Molybdenum at an interstitial site in hexagonal GaN (total magnetic moment 2 μB for q = +2 and 1 μB for q = +1) was studied in HSE06, where its mass-weighted displacement ΔQ between the charge states (+2/+1) equals 5.25 amu^½ Å and its largest displacement of an atom between the charge states (+2/+1) equals 0.48 Å.
Within r2SCAN, a platinum atom occupying a silicon lattice site in beta-Si3N4 (#176) (total magnetic moment 0 μB for q = 0 and 1 μB for q = -1) is found to have a mass-weighted displacement ΔQ between the charge states (0/-1) of 3.28 amu^½ Å and a largest displacement of an atom between the charge states (0/-1) of 0.28 Å.
A rhodium atom occupying a silicon lattice site in 4H-SiC (Si(h) site, total magnetization 2 μ_B (q = -1) and 3 μ_B (q = -2)) was studied in HISS, where its mass-weighted displacement ΔQ between the charge states (-1/-2) equals 0.64 amu^½ Å and its largest displacement of an atom between the charge states (-1/-2) equals 0.09 Å.
A ruthenium atom occupying an aluminum lattice site in wurtzite AlN (total magnetic moment 2 μB for q = -1 and 3 μB for q = -2) was studied in HSE06 (remark: the spin is unsure), where its mass-weighted displacement ΔQ between the charge states (-1/-2) equals 5.31 amu^½ Å and its largest displacement of an atom between the charge states (-1/-2) equals 0.48 Å.
A defect pair of hydrogen at an interstitial site and a lanthanum atom occupying a hafnium lattice site in monoclinic HfO2 (#14) (spin state with total moment 1 μB for defect charge -1 and 0 μB for defect charge -2, metastable form of the defect at charge -1) was studied in DD-r2SCAN (remark: one charge is never the lowest (negative U)), where its mass-weighted displacement ΔQ between the charge states (-1/-2) equals 4.91 amu^½ Å and its largest displacement of an atom between the charge states (-1/-2) equals 0.56 Å.
Zinc at an interstitial site in diamond-cubic Ge (#227) (total magnetic moment 1 μB for q = +1 and 0 μB for q = 0) was studied in HSE06, where its mass-weighted displacement ΔQ between the charge states (+1/0) equals 0.51 amu^½ Å and its largest displacement of an atom between the charge states (+1/0) equals 0.01 Å.
Pd on Si's site in α-quartz SiO2 (P3221) (net spin 2 μB at charge 0 and 1 μB at charge -1, in a metastable form at charge -1) was studied in DD-r2SCAN (remark: the spin is unsure; a lower state was found), where its mass-weighted displacement ΔQ between the charge states (0/-1) equals 3.71 amu^½ Å and its largest displacement of an atom between the charge states (0/-1) equals 0.31 Å.
Within HSE06, a sulfur atom occupying an oxygen lattice site in sapphire (Al2O3) (spin state with total moment 1 μB for defect charge +3 and 0 μB for defect charge +2, metastable form of the defect at charge +3) (remark: one charge is never the lowest (negative U)) is found to have a mass-weighted displacement ΔQ between the charge states (+3/+2) of 2.53 amu^½ Å and a largest displacement of an atom between the charge states (+3/+2) of 0.33 Å.
Within r2SCAN, an oxygen divacancy in InGaZnO4 (#10) (cation-ordered structure, O site coordinated by 3 In + 1 Zn (mean distance 2.12 Å) and O site coordinated by 3 In + 1 Zn (mean distance 2.12 Å), total magnetic moment 1 μB for q = +1 and 0 μB for q = 0, metastable configuration at q = 0) (remark: one charge is never the lowest (negative U); one charge would lose its carrier to a band) is found to have a mass-weighted displacement ΔQ between the charge states (+1/0) of 7.54 amu^½ Å and a largest displacement of an atom between the charge states (+1/0) of 0.57 Å.
Li on Ga's site in beta-Ga2O3 (C2/m) (on the Ga site with 4 O neighbours at a mean 1.84 Å, net spin 2 μB at charge 0 and 1 μB at charge -1) was studied in DD-r2SCAN, where its mass-weighted displacement ΔQ between the charge states (0/-1) equals 2.40 amu^½ Å and its largest displacement of an atom between the charge states (0/-1) equals 0.19 Å.
Pt on Hf's site in HfZrO4 (Pc) (net spin 1 μB at charge -1 and 0 μB at charge -2, in a metastable form at charge -2) was studied in HSE06, where its mass-weighted displacement ΔQ between the charge states (-1/-2) equals 4.04 amu^½ Å and its largest displacement of an atom between the charge states (-1/-2) equals 0.63 Å.
A substitutional osmium atom in diamond (C) (total magnetic moment 1 μB for q = +1 and 0 μB for q = 0) was studied in HISS, where its mass-weighted displacement ΔQ between the charge states (+1/0) equals 0.20 amu^½ Å and its largest displacement of an atom between the charge states (+1/0) equals 0.01 Å.